First-principles data

Q: What does r²SCAN give for Ca₂MnSbO₆ (space group P2₁/c, #14)?
A: The calculated Eg is 1.0 eV.

Q: What does r²SCAN give for Ti₂O₃F (space group Amm2, #38)?
A: The energy relative to competing phases is 26 meV/atom and the DOS at the Fermi level is 0.50 per eV per atom.

Q: What does r²SCAN give for VW₂Os (space group P4₂/mmc, #131)?
A: The density is 16.89 g/cm3, the energy relative to competing phases is 54 meV/atom, the cohesive energy is 7.29 eV per atom and the DOS at the Fermi level is 0.87 per eV per atom.

Task: estimate the r²SCAN result for LaPtAl (space group P4/nmm, #129).
Answer: calculated Eg 0.0 eV

Q: What does r²SCAN give for Zr3Tl (space group Pm-3n)?
A: The modulus of elasticity in shear is 55 GPa and the Young's modulus is 141 GPa.

Task: estimate the r²SCAN result for YMn₈Ga₄ (space group I4̄m2, #119).
Answer: V/N 16 Å³/atom

Q: What does r2SCAN+rVV10 give for K₂IrO₃ (space group Immm, #71)?
A: The E_f is -1.3 eV per atom.

Task: estimate the r²SCAN result for KYO2 (space group R-3m).
Answer: V/N 16 Å³/atom